Computed values

compound & symmetry & system & functional & remark & result \\
\hline
interstitially incorporated Au in amorphous Si₃N₄ & - & mean over cells' lowest sites & DFT-r2SCAN & not checked against measurements; a learned potential made the glass; charge or spin leaves the guest in some cells; the guest binds to a flaw of the glass in some cells; inside a band & (+3/+2) thermodynamic transition level above the valence band edge -0.62 eV \\
4H-SiC & - & phosphorus-magnesium pair (P_C–Mg_Si), in its lowest form at each charge & DFT-HSE06 & the spin is unsure; not checked against measurements & (+1/0) thermodynamic transition level above the valence band edge 0.50 eV; rate of change with pressure of ET − EV for the (+1/0) level 3 meV/GPa; pressure coefficient of the depth of the (+1/0) charge transition level below the conduction band edge 0 meV/GPa \\
an extra In atom in amorphous La2O3 & - & mean over cells' lowest sites & DFT-r2SCAN & not checked against measurements; a learned potential made the glass; charge or spin leaves the guest in some cells & (+1/0) thermodynamic transition level above the valence band edge 2.98 eV \\
As₂Se₃ & C2/m & substitutional niobium impurity at the arsenic site, on the 4i site with 6 Se neighbours at a mean 2.68 Å & r²SCAN+rVV10 with HSE06 band edges & less sure for a partly filled d or f shell; a charge may not be stable; this method missed its lab check & (-1/-2) thermodynamic transition level above the valence band edge 0.87 eV; (-1/-2) thermodynamic transition level below the conduction band edge 0.19 eV \\
HfZrO₄ & Pc & oxygen divacancy (Vac_O–Vac_O), on the O site with 2 Hf + 2 Zr neighbours at a mean 2.19 Å and the O site with 2 Hf + 2 Zr neighbours at a mean 2.19 Å, net spin 1 μB at charge -1 and 0 μB at charge -2, in a metastable form at charge -2 & HISS & one charge is never the lowest (negative U); this method missed its lab check & (-1/-2) thermodynamic transition level above the valence band edge 5.91 eV; (-1/-2) thermodynamic transition level below the conduction band edge 0.59 eV \\
rutile TiO₂ & - & substitutional nickel impurity at the titanium site & r²SCAN with HSE06 band edges & less sure for a partly filled d or f shell; a charge may not be stable; the host's gap is unsure; this method missed its lab check & (+2/0) thermodynamic transition level above the valence band edge 0.29 eV; (+2/0) thermodynamic transition level below the conduction band edge 3.09 eV \\
Sn-site vacancy in a freestanding monolayer of the 1T polytype of SnSe₂ & - & - & rev-vdW-DF2 & the same atoms are lower as another defect; such values missed their lab check & (+2/0) thermodynamic transition level above the valence band edge 0.13 eV; (+2/0) thermodynamic transition level below the conduction band edge 0.58 eV; Fermi-level position of the +2/0 charge-state transition, with the vacuum level as zero -6.04 eV \\
zincblende GaAs & - & substitutional niobium impurity at the gallium site, net spin 1 μB at charge +1 and 2 μB at charge 0 & HISS & this method missed its lab check & (+1/0) thermodynamic transition level above the valence band edge 0.26 eV; donor ionization energy (+1/0) 1.46 eV \\
sinoite (Si₂N₂O) & - & phosphorus-carbon pair (P_Si–C_N), in its lowest form at each charge & DD-r²SCAN & the pair may not be bound; not checked against measurements & (0/-2) thermodynamic transition level above the valence band edge 6.68 eV; rate of change with pressure of ET − EV for the (0/-2) level 48 meV/GPa; pressure coefficient of the depth of the (0/-2) charge transition level below the conduction band edge 15 meV/GPa \\
rhombohedral LaAlO₃ & - & substitutional zinc impurity at the aluminum site, in its lowest form at each charge & DFT-HSE06 & not checked against measurements & (+1/0) thermodynamic transition level above the valence band edge 0.38 eV \\
zincblende ZnS & F4̄3m & vacancy-sodium pair (Vac_S–Na_Zn), in its lowest form at each charge & DFT-r2SCAN & not checked against measurements & (+1/-1) thermodynamic transition level above the valence band edge 1.46 eV; rate of change with pressure of ET − EV for the (+1/-1) level -104 meV/GPa; pressure coefficient of the depth of the (+1/-1) charge transition level below the conduction band edge 163 meV/GPa \\
C & Fd3̄m & magnesium-germanium pair (Mg_C–Ge_C), in its lowest form at each charge & DD-r²SCAN & - & (+1/0) thermodynamic transition level above the valence band edge 0.60 eV; rate of change with pressure of ET − EV for the (+1/0) level -2 meV/GPa; pressure coefficient of the depth of the (+1/0) charge transition level below the conduction band edge 8 meV/GPa \\
an adatom of Pt on free-standing monolayer GaS & - & - & DFT-HSE06 & an unsure charge correction; such values missed their lab check & (-1/-2) thermodynamic transition level above the valence band edge 3.41 eV; (-1/-2) thermodynamic transition level below the conduction band edge -0.17 eV; Fermi-level position of the -1/-2 charge-state transition, with the vacuum level as zero -3.37 eV \\
Mg₃CdTe₄ & P4̄3m & substitutional chromium impurity at the magnesium site, an ordered alloy & r²SCAN+rVV10 with HSE06 band edges & spin-orbit coupling matters here, and is left out; less sure for a partly filled d or f shell; the host's gap may be too narrow; this method missed its lab check & (+1/0) thermodynamic transition level above the valence band edge 0.73 eV; donor ionization energy (+1/0) 2.02 eV; acceptor ionization energy (0/-1) 1.88 eV; (0/-1) thermodynamic transition level below the conduction band edge 0.87 eV \\
bixbyite In₂O₃ & - & substitutional strontium impurity at the indium site, on the 8a site with 6 O neighbours at a mean 2.18 Å & DD-RSH-CAM & the host's gap may be too wide; this method missed its lab check & (+1/-1) thermodynamic transition level above the valence band edge 1.77 eV; (+1/-1) thermodynamic transition level below the conduction band edge 1.91 eV \\
m-HfO₂ & - & hydrogen-yttrium pair (Hᵢ–Y_Hf), in its lowest form at each charge & DD-r²SCAN & not checked against measurements & (+1/0) thermodynamic transition level above the valence band edge 0.77 eV; rate of change with pressure of ET − EV for the (+1/0) level 2 meV/GPa; pressure coefficient of the depth of the (+1/0) charge transition level below the conduction band edge 6 meV/GPa \\
alpha-Al₂O₃ & - & nickel interstitial, net spin 1 μB at charge -1 and 0 μB at charge -2 & DFT-HSE06 & one charge is never the lowest (negative U) & (-1/-2) thermodynamic transition level above the valence band edge 6.80 eV; (-1/-2) thermodynamic transition level below the conduction band edge 1.32 eV \\
N-site Ag substitutional in a freestanding hexagonal BN sheet & - & - & dielectric-dependent range-separated hybrid r²SCAN & such values missed their lab check & (+2/+1) thermodynamic transition level above the valence band edge 0.58 eV; Fermi-level position of the +2/+1 charge-state transition, with the vacuum level as zero -7.27 eV; (+1/0) thermodynamic transition level above the valence band edge 2.68 eV; Fermi-level position of the +1/0 charge-state transition, with the vacuum level as zero -5.16 eV; acceptor ionization energy (0/-1) 6.43 eV; Fermi-level position of the 0/-1 charge-state transition, with the vacuum level as zero -1.41 eV \\
BiSbTe₃ & P2/m & lithium interstitial, an ordered alloy & DD-RSH-CAM + a hydrogenic model with r²SCAN's band mass & an unsure finite-size correction; a lower state may be missing; spin-orbit coupling matters here, and is left out; this method missed its lab check & (+1/0) thermodynamic transition level above the valence band edge 0.47 eV; donor ionization energy (+1/0) 0.00 eV \\
rock-salt PbSe & Fm-3m & Sb on Se's site & DD-RSH-CAM + a hydrogenic model with r²SCAN's band mass & spin-orbit coupling matters here, and is left out; this method missed its lab check & acceptor ionization energy (0/-1) 0.00 eV; (0/-1) thermodynamic transition level below the conduction band edge 0.54 eV \\
zinc-blende GaP & F-43m & Mo on Ga's site, net spin 1 μB at charge 0 and 0 μB at charge -1 & DFT-HSE06 & - & acceptor ionization energy (0/-1) 1.45 eV; (0/-1) thermodynamic transition level below the conduction band edge 0.80 eV \\
periclase (MgO) & - & substitutional technetium impurity at the magnesium site, net spin 3 μB at charge +2 and 2 μB at charge +1 & HISS & this method missed its lab check & (+2/+1) thermodynamic transition level above the valence band edge 3.39 eV; (+2/+1) thermodynamic transition level below the conduction band edge 4.42 eV \\
luzonite-type Ga₃AlAs₄ & - & substitutional gold impurity at the gallium site, an ordered alloy & G0W0 from r²SCAN + r²SCAN relaxation energies & not converged with the cell's size; spin-orbit coupling matters here, and is left out; less sure for a partly filled d or f shell; a lower state may be missing; not checked against measurements & acceptor ionization energy (0/-1) 0.51 eV \\
an extra Rh atom in amorphous In2O3 & - & mean over cells' lowest sites & PBEsol on r²SCAN geometries & not checked against measurements; a learned potential made the glass; charge or spin leaves the guest in some cells; this method may prefer other sites; a charge between them is left out, as it didn't stay on the guest; inside a band & (+3/-1) thermodynamic transition level above the valence band edge 1.10 eV \\